According to r²SCAN+rVV10, C5H9CuNO5 (P-1) has a total magnetic moment per atom of 0.00 μB/atom.
At the r2SCAN meta-GGA level, SbP2O7 (P21) shows a total magnetic moment per atom of 0.00 μB/atom.
According to r²SCAN+rVV10, Tl5PaS4 (C2/m) has a total magnetic moment per atom of 0.00 μB/atom.
According to r2SCAN meta-GGA, Ti5VRh4 (P4/mmm) has a total magnetic moment per atom of 0.00 μB/atom.
At the r2SCAN meta-GGA level, Sc7Zr5 (Cm) shows a total magnetic moment per atom of 0.06 μB/atom.
At the r2SCAN meta-GGA level, NiRh3Pt4 (I4/mmm) shows a total magnetic moment per atom of 0.56 μB/atom.
At the r2SCAN meta-GGA level, VFe3Si2 (P-3m1) shows a total magnetic moment per atom of 0.00 μB/atom.
According to r²SCAN+U, MgMnP4O12 (C2/c) has a total magnetic moment per atom of 0.00 μB/atom.
At the r2SCAN meta-GGA level, YbRh3B2 (P6/mmm) shows a total magnetic moment per atom of 0.00 μB/atom.
At the r2SCAN meta-GGA level, Cs2RuF6 (I4/mmm) shows a total magnetic moment per atom of 0.00 μB/atom.
According to r2SCAN meta-GGA, CuMgZn2S4 (I-42m) has a total magnetic moment per atom of 0.10 μB/atom.
At the r2SCAN meta-GGA level, Ti4Ni3Ga (R-3m) shows a total magnetic moment per atom of 0.00 μB/atom.
At the r²SCAN+rVV10 level, MnBr2F8 (P-1) shows a total magnetic moment per atom of 0.45 μB/atom.
At the r²SCAN+U level, CuZrTiO5 (P212121) shows a total magnetic moment per atom of 0.00 μB/atom.
At the r2SCAN meta-GGA level, Pa2SbN2 (I4/mmm) shows a total magnetic moment per atom of 0.20 μB/atom.
According to r2SCAN meta-GGA, Na2PaPuS4 (P2/m) has a total magnetic moment per atom of 0.88 μB/atom.
At the r²SCAN+U level, MnZrO4 (P2/c) shows a total magnetic moment per atom of 0.00 μB/atom.
According to r²SCAN+U+rVV10, RbAgFe2Cl8 (C2/m) has a total magnetic moment per atom of 0.00 μB/atom.
According to r2SCAN meta-GGA, Ba2CaPuO6 (C2/m) has a total magnetic moment per atom of 0.00 μB/atom.
At the r2SCAN meta-GGA level, Co2Ni2Pt (C2/m) shows a total magnetic moment per atom of 1.15 μB/atom.
At the r²SCAN+U level, Na2Co(AsO4)(CO3) (P21/m) shows a total magnetic moment per atom of 0.00 μB/atom.
According to r²SCAN+U, ZnFeF5 (P-1) has a total magnetic moment per atom of 0.00 μB/atom.
According to r2SCAN meta-GGA, V3Pd5 (Cmmm) has a total magnetic moment per atom of 0.00 μB/atom.
At the r²SCAN+rVV10 level, NiNF (P-3m1) shows a total magnetic moment per atom of 0.33 μB/atom.